MnFePdNi (space group P3m1), (11-20) face, 7.7 Å film / GGA-PBEsol (remark: doubtful) / mean distance to the nearest neighbour: 2.399 Å / distance between the film's outermost nuclei: 6.922 Å / shortest distance between two atoms: 2.334 Å
SnHgSe<sub>2</sub> (space group R3m) / LDA (remark: without LO-TO splitting) / highest zone-center phonon frequency: 206 cm⁻¹
Y3Ru3Ga8 (space group C2/m), neutral Y vacancy (12-fold site), 28-atom cell, from the pure elements / HSE06 (remark: doubtful: it includes the strain energy of another functional's geometry) / formation energy: 4.60 eV
ordered Hf<sub>0.5</sub>Ti<sub>0.5</sub>B<sub>2</sub> (space group I-4m2), (100) face, 6.4 Å film / HSE03 / calculated band gap: 0.00 eV